Calculated properties

| formula | system | method | remark | minimum Mo-Ni distance [Å] | minimum Mo-Al distance [Å] | Mo solute Bader net charge [e] | grain boundary expansion relative to the clean boundary, measured along the boundary normal [Å] |
|---|---|---|---|---|---|---|---|
| Mo_Ni defect at the Σ9 (221)[1-10] symmetric tilt GB in CsCl-type NiAl | areal solute density 4.06 atoms/nm² | DFT (r2SCAN) | a lower structure may exist | 2.55 | 2.59 | -1.65 | 0.20 |